[HSE] bismuth tungsten oxide (Aea2): calculated least direct gap = 3.32 eV
[r²SCAN] Ti3InC2 MAX phase: volume = 13 Å³ per atom
[HSE] NaBeAs (P6_3/mmc): magnetic moment = 0.0 μB per atom
[r²SCAN+rVV10] K2Sb3Te6 (C2/m): bulk modulus = 25 GPa
[r²SCAN+rVV10] NaAuTe (P6_3/mmc): formation energy = -0.6 eV per atom
[Boltzmann equation in PET-OMat, on a structure that the potential relaxed and DFT didn't] Tm2C2Te (C2/c), temperature: 300 (remark: without scattering by electrons; metallic, and in good metals electrons carry most of the heat; the lattice part leaves out scattering by electrons, so may be too high): lattice thermal conductivity along b at 300 K by the Boltzmann equation in a learned potential = 1.16 W/(m K), lattice thermal conductivity along c at 300 K by the Boltzmann equation in a learned potential = 1.42 W/(m K)
[r²SCAN] Sr2CaMoO6 (P2_1/c): shear modulus = 63 GPa, Young's modulus = 162 GPa
[harmonic phonons (r²SCAN+rVV10, with PBEsol+U's Born charges)] ZnMnGa4S8 (P-4): lowest optical phonon at Γ (negative if imaginary) by r2SCAN = 80 cm⁻¹, highest phonon at Γ without the LO shift by r2SCAN = 384 cm⁻¹, lowest phonon among the waves that double the cell (negative if imaginary) by r2SCAN = 48 cm⁻¹, most imaginary phonon (negative, or 0 if there is none) by r2SCAN = 0 cm⁻¹, top of the phonon spectrum by r2SCAN = 391 cm⁻¹, mean phonon frequency by r2SCAN = 228 cm⁻¹
[Boltzmann equation in r²SCAN+rVV10, with Mg's mass set to 58] ordered Mg0.25Cd0.75Se (P-43m), temperature: 300, mass of: Mg, mass: 58.0: mean lattice thermal conductivity at 300 K by the Boltzmann equation in r2SCAN, with one element's mass changed = 4.93 W/(m K), lattice thermal conductivity in its best direction at 300 K by the Boltzmann equation in r2SCAN, with one element's mass changed = 4.93 W/(m K), lattice thermal conductivity in its worst direction at 300 K by the Boltzmann equation in r2SCAN, with one element's mass changed = 4.93 W/(m K), ratio of the best direction's lattice thermal conductivity to the worst's at 300 K by the Boltzmann equation in r2SCAN, with one element's mass changed = 1.00, mean lattice thermal conductivity with one isotope of each element at 300 K by the Boltzmann equation in r2SCAN, with one element's mass changed = 5.00 W/(m K), mean width of the phonons, as a share of their frequency, at 300 K by the Boltzmann equation in r2SCAN, with one element's mass changed = 2.30 %
[r²SCAN, from the Fermi surface] Ti3Pd2 (P4/mmm): mean plasma frequency = 3.43 eV
[r²SCAN] double perovskite strontium yttrium tantalate: formation energy = -3.5 eV per atom
[rev-vdW-DF2] lead monoselenide (Cmcm): formation energy = -0.5 eV per atom; vs lab value: PbSe (clausthalite, Fm-3m): formation enthalpy -24.6 kcal/mol